Simulation summary

According to PBEsol+DMFT at 600 K with a fixed double counting, paramagnetic, Ti4Mn6AlGe (Amm2) has a paramagnetic DMFT band gap of 0.0 eV, a m*/m_band (DMFT) of 2.10, an electronic specific heat coefficient γ per formula unit from dynamical mean-field theory of 65.3 mJ/(mol K²), a largest instantaneous local magnetic moment along one axis from DMFT of 2.41 Bohr magnetons and a largest long-lived local moment along one axis in paramagnetic DMFT of 1.20 Bohr magnetons.